transition-state theory on r²SCAN+rVV10 (no better than guessing on published processes) gives the initial uptake of MoO2Cl2 after the inhibitor acetylacetone (enol) (100 Pa; a full layer wherever it stays) on bare TiN(100) versus amorphous HfO2 with 6.7 OH per nm² (precursor gas at 10 Pa) (remark: this method missed its lab check on sticking probabilities; first steps on ideal surfaces, not a film's selectivity; one patch of a glass that a learned potential made; the limits are for a further step that takes 1 s or no time; this approach missed its lab check on selectivity; uptake on HfO2 is rough) a lower limit of the base-10 logarithm of the rate of uptake on TiN(100) relative to that on HfO2 at 400 °C of -4.5 and an upper limit of lg(R_TiN(100)/R_HfO2) at T = 400 °C of -1.3.